β-Si3N4(0001) with 6.0 NH2 and 6.0 NH per nm², etch step (*N)2(*NH)GeF + HF(g) + H2O(g) → (*N)2GeF2···*NH2 + H2O(g) (HF adding across the Ge-N back bond (to *NH), with H2O as the proton's relay; Ge in place of the reacting Si atom), 1.50 nm² cell / rev-vdW-DF2//r²SCAN+rVV10 (remark: r2SCAN+rVV10 missed its lab check on barriers) / E<sub>a</sub> (from the adsorbed state) 1.04 eV / E<sub>TS</sub> (relative to separated reactants) -0.11 eV / transition-state energy relative to the adsorbed products 0.56 eV / overall barrier height (greatest energy of any state above any preceding one, desorption steps included) 1.09 eV
A15 Ta<sub>3</sub>Sn, r2SCAN-optimized geometry / r²SCAN + Boltzmann transport with a constant mean free path (remark: not checked against measurements) / orbital contribution to the transverse MR ratio (3-axis avg., B·λ = 100 T·nm) 1.5 % / orbital contribution to the transverse MR ratio (3-axis avg., B·λ = 1000 T·nm) 47 % / orbital Δρ<sub>∥</sub>/ρ<sub>0</sub> averaged over three axes at Bℓ = 100 T·nm 0.58 % / orbital Δρ<sub>∥</sub>/ρ<sub>0</sub> averaged over three axes at Bℓ = 1000 T·nm 12 %